Simulation summary

Compound	Space group	Case	Functional	Result
wurtzite-stannite Cu2ZnGeS4	Pmn2_1	substitutional Cl impurity at the S site (site 1 of 3), site fraction 1/16	r²SCAN	energy of substitution 0.64 eV
Sb$_2$Te$_5$	-	point defect V$_{\mathrm{Sb}}^{0}$ in a sheet, 35-atom supercell	SOGGA	work function Φ 4.26 eV